| compound | space group | system | functional | energy of a vacancy of In with the RPA's correction [eV] |
|---|---|---|---|---|
| ordered In0.5Al0.5Sb | No. 115 | neutral In monovacancy | r²SCAN+rVV10 with the RPA's correction | 3.25 |